Computed values

According to DFT (r2SCAN), Li(O2)4 (R-3m) has a fractional change in magnetic moment per fractional change in volume of 0.18 and a hydrostatic bulk modulus of 19.0 GPa.
According to DFT (r2SCAN), Cr5SnSe8 (Cm) has a fractional change in magnetic moment per fractional change in volume of 0.27 and a hydrostatic bulk modulus of 38.8 GPa.
At the DFT (r2SCAN) level, Y9Al3O2 (P-3m1) shows a fractional change in magnetic moment per fractional change in volume of 2.16 and a hydrostatic bulk modulus of 72.0 GPa.
At the DFT (r2SCAN) level, MgCo6As3P (P-6m2) shows a fractional change in magnetic moment per fractional change in volume of 4.00 and a hydrostatic bulk modulus of 168 GPa.
According to DFT (r2SCAN), Sc6CuSe2 (P-62m) has a fractional change in magnetic moment per fractional change in volume of 3.94 and a hydrostatic bulk modulus of 79.8 GPa.
According to DFT (r2SCAN), Co2GaSe4 (Fd-3m) has a fractional change in magnetic moment per fractional change in volume of 1.71 and a hydrostatic bulk modulus of 90.1 GPa.
According to DFT (r2SCAN), ZrCo4P2 (P4_2/mnm) has a fractional change in magnetic moment per fractional change in volume of 2.35 and a hydrostatic bulk modulus of 201 GPa.
At the DFT (r2SCAN) level, Zr2Mn3Ni4 (C2/m) shows a fractional change in magnetic moment per fractional change in volume of 1.29 and a hydrostatic bulk modulus of 134 GPa.
According to DFT (r2SCAN), HfNi6Ga (P4/mmm) has a fractional change in magnetic moment per fractional change in volume of 1.61 and a hydrostatic bulk modulus of 201 GPa.
At the r²SCAN+U level, Cu2Fe3PdO8 (R-3m) shows a fractional change in magnetic moment per fractional change in volume of 0.15 and a hydrostatic bulk modulus of 172 GPa.
At the DFT (r2SCAN) level, NiPt9Sn2 (P4/mmm) shows a fractional change in magnetic moment per fractional change in volume of 0.71 and a hydrostatic bulk modulus of 225 GPa.
According to DFT (r2SCAN), LaFeC2 (Cc) has a fractional change in magnetic moment per fractional change in volume of 1.40 and a hydrostatic bulk modulus of 136 GPa.
According to r²SCAN+rVV10, Ba2TaSe2S2 (I4/mmm) has a fractional change in magnetic moment per fractional change in volume of 1.30 and a hydrostatic bulk modulus of 64.0 GPa.
At the DFT (r2SCAN) level, Fe2NiAl3 (Pmmm) shows a fractional change in magnetic moment per fractional change in volume of 1.51 and a hydrostatic bulk modulus of 130 GPa.
According to DFT (r2SCAN), Ba3ZrRu2O9 (P6_3/mmc) has a fractional change in magnetic moment per fractional change in volume of 0.18 and a hydrostatic bulk modulus of 143 GPa.
According to DFT (r2SCAN), TaVPt6 (P4/mmm) has a fractional change in magnetic moment per fractional change in volume of 0.53 and a hydrostatic bulk modulus of 259 GPa.